First-principles data

compound & space group & case & theory & remark & total spin magnetic moment of the cell [μ_B] & maximum atom-resolved spin moment [μ_B] \\
\hline
Si₆GeC₅ & P31m & Hᵢ (q = 0), 36-atom simulation cell & DFT-LDA & doubtful: the moment doesn't fit the electron count, so bands are partly filled on this k-mesh & 0.682 & 0.150 \\
ordered Ge₂.₅Si₀.₅N₄ & Pm & In_Ge (site 3 of 5), doped with 10% indium & BLYP+D3 & doubtful: the moment doesn't fit the electron count, so bands are partly filled on this k-mesh & 0.868 & 0.358 \\
GeSi₁₁ & P3m1 & Hᵢ (q = 0), 48-atom simulation cell & r2SCAN meta-GGA & doubtful: the moment doesn't fit the electron count, so bands are partly filled on this k-mesh & 0.556 & 0.071 \\
CrF₃ (chromium trifluoride) & R3̄c & Fᵢ (q = 0), 32-atom simulation cell & SCAN & - & 23 & 2.840 \\
CsCl-type rubidium iodide & Pm3̄m & Te_I, on 1 of 16 sublattice sites & DFT (PBEsol) & - & 1 & 0.716 \\
ilmenite cadmium titanium oxide & - & N_O, doped with 16.7% nitrogen & PBEsol+U & - & 1 & 0.635 \\
InGaSeTe & P6̄m2 & P_Te, on 1 of 8 sublattice sites & PBE+D3(BJ) & doubtful: the moment doesn't fit the electron count, so bands are partly filled on this k-mesh & 0.556 & 0.044 \\
kalsilite (KAlSiO₄) & P6₃ & Alᵢ (q = 0), 42-atom simulation cell & r2SCAN meta-GGA & - & 1 & 0.273 \\